1. amorphous oxide of Ga and Zn in the atomic ratio 1:1, O atom (bonded to 1 Ga and 2 Zn at 1.81 to 1.90 Å), quenched sample no. 3, free of defects: HSE06 on r2SCAN geometries (remark: such values missed their lab check; a learned potential made the glass) ¹⁷O QCC (C_Q) 5.47 MHz
2. amorphous oxide of Ga and Zn in the atomic ratio 2:1, O atom (bonded to 2 Ga and 1 Zn; 3.80 Å from the defect) at an O vacancy with two H 3.4 and 5.8 Å away (charge +2; as one H on metal and a hydroxyl; the missing O was bonded to 2 Ga and 1 Zn; the metals nearest to the vacant site are Ga at 1.7 Å, Ga at 2.0 Å, Zn at 2.2 Å, Ga at 3.3 Å and Zn at 3.4 Å): LAK on r2SCAN geometries (remark: such values missed their lab check; a learned potential made the glass; includes a lasting rearrangement of the glass) ¹⁷O QCC (C_Q) 5.33 MHz
3. amorphous oxide of In and Ga in the atomic ratio 2:1, O atom (bonded to 3 In and 1 Ga; 2.89 Å from the defect) at interstitial H (charge +1; as a hydroxyl; nearest metals Ga at 2.6 Å, In at 2.7 Å, In at 2.8 Å, In at 2.8 Å and Ga at 3.1 Å): DFT-r2SCAN (remark: such values missed their lab check; a learned potential made the glass; the sign means little, as η is near 1) ¹⁷O QCC (C_Q) -2.35 MHz, EFG tensor asymmetry 0.99
4. amorphous oxide of Ga and Zn in the atomic ratio 1:5, O atom (bonded to 1 Ga and 3 Zn; 3.64 Å from the defect) at an O vacancy holding two H (charge +2; as one H on metal and a hydroxyl; the missing O was bonded to 2 Ga and 1 Zn; nearest metals Ga at 1.7 Å, Zn at 2.0 Å, Ga at 2.9 Å, Zn at 3.0 Å and Ga at 3.3 Å): HSE06 on r2SCAN geometries (remark: such values missed their lab check; a learned potential made the glass) ¹⁷O QCC (C_Q) -3.05 MHz
5. amorphous oxide of In and Ga in the atomic ratio 1:2, O atom (bonded to 3 Ga; 3.88 Å from the defect) at an O vacancy holding one H (charge -1; as H on metal; the missing O was bonded to 1 In and 3 Ga; nearest metals Ga at 1.4 Å, Ga at 2.0 Å, Ga at 2.3 Å, In at 3.1 Å and Ga at 3.3 Å): HSE06 on r2SCAN geometries (remark: such values missed their lab check; a learned potential made the glass; metals trap two of the electrons, and in HSE06 such forms are almost never as stable as charge +1) ¹⁷O QCC (C_Q) -3.45 MHz
6. amorphous 1:4:1 indium-gallium-zinc oxide, O atom (bonded to 3 Ga; to 1 In and 2 Ga without the defect; 2.35 Å from the defect) at interstitial H (charge -1; as H on metal; nearest metals In at 1.9 Å, Ga at 1.9 Å, Zn at 2.6 Å, Ga at 2.8 Å and Zn at 3.1 Å): LAK on r2SCAN geometries (remark: such values missed their lab check; a learned potential made the glass; usually not the lowest form at this charge; includes a lasting rearrangement of the glass) ¹⁷O QCC (C_Q) 3.53 MHz
7. amorphous In-Ga oxide (In:Ga = 1:5), O atom (bonded to 1 In and 2 Ga at 1.88 to 2.01 Å), defect-free, quenched sample 7: HSE06 on r2SCAN geometries (remark: such values missed their lab check; a learned potential made the glass) ¹⁷O QCC (C_Q) 5.30 MHz
8. amorphous oxide of Ga and Zn in the atomic ratio 5:1, O atom (bonded to 2 Ga and 1 Zn; 2.91 Å from the defect) at an O vacancy (charge 0; the missing O was bonded to 2 Ga and 1 Zn; nearest metals Ga at 1.6 Å, Ga at 1.7 Å, Zn at 2.6 Å, Ga at 3.0 Å and Ga at 3.3 Å): LAK on r2SCAN geometries (remark: such values missed their lab check; a learned potential made the glass) ¹⁷O QCC (C_Q) 5.66 MHz
9. low-density a-InGaZnO<sub>4</sub> model with ρ = 5.53 g·cm⁻³, O atom (bonded to 2 In and 1 Zn; 3.16 Å from the defect) at an O vacancy holding one H (charge -1; as H on metal; the missing O was bonded to 3 In and 1 Zn; nearest metals Zn at 2.1 Å, In at 2.3 Å, In at 2.5 Å, In at 2.5 Å and In at 2.8 Å): HSE06 on r2SCAN geometries (remark: such values missed their lab check; a learned potential made the glass; it may ionize in a larger cell; metals trap two of the electrons, and in HSE06 such forms are almost never as stable as charge +1) ¹⁷O QCC (C_Q) 5.37 MHz
10. amorphous 2:3:1 indium-gallium-zinc oxide, O atom (bonded to 2 In and 2 Ga at 1.82 to 2.59 Å), quenched sample no. 8, free of defects: DFT-r2SCAN (remark: such values missed their lab check; a learned potential made the glass) ¹⁷O QCC (C_Q) -4.15 MHz, EFG tensor asymmetry 0.53
11. amorphous Ga2O3, O atom (bonded to 3 Ga; 3.76 Å from the defect) at an O vacancy (charge +2; the missing O was bonded to 3 Ga; nearest metals Ga at 1.7 Å, Ga at 2.1 Å, Ga at 2.8 Å, Ga at 3.1 Å and Ga at 3.6 Å): HSE06 on r2SCAN geometries (remark: such values missed their lab check; a learned potential made the glass; includes a lasting rearrangement of the glass) ¹⁷O QCC (C_Q) 5.33 MHz
12. amorphous 3:2:1 indium-gallium-zinc oxide, O atom (bonded to 1 In and 3 Ga; to 3 Ga without the defect; 2.56 Å from the defect) at interstitial H (charge -1; as a hydroxyl; nearest metals Ga at 2.5 Å, Ga at 2.6 Å, Ga at 2.6 Å, In at 2.8 Å and In at 2.8 Å): DFT-r2SCAN (remark: such values missed their lab check; a learned potential made the glass; it may ionize in a larger cell; metals trap two of the electrons, and in HSE06 such forms are almost never as stable as charge +1; includes a lasting rearrangement of the glass) ¹⁷O QCC (C_Q) -3.34 MHz, EFG tensor asymmetry 0.80
13. amorphous oxide of In and Zn in the atomic ratio 5:1, O atom (bonded to 4 In; 3.14 Å from the defect) at an O vacancy (charge 0; the missing O was bonded to 2 In and 1 Zn; nearest metals Zn at 1.7 Å, In at 2.1 Å, In at 2.5 Å, Zn at 2.7 Å and In at 3.0 Å): HSE06 on r2SCAN geometries (remark: such values missed their lab check; a learned potential made the glass; it may ionize in a larger cell) ¹⁷O QCC (C_Q) 3.74 MHz
14. amorphous oxide of Ga and Zn in the atomic ratio 1:2, O atom (bonded to 4 Zn; 3.99 Å from the defect) at interstitial H (charge -1; as H on metal; nearest metals Zn at 1.6 Å, Zn at 1.7 Å, Ga at 2.5 Å, Zn at 2.9 Å and Zn at 2.9 Å): LAK on r2SCAN geometries (remark: such values missed their lab check; a learned potential made the glass; usually not the lowest form at this charge; includes a lasting rearrangement of the glass) ¹⁷O QCC (C_Q) 2.41 MHz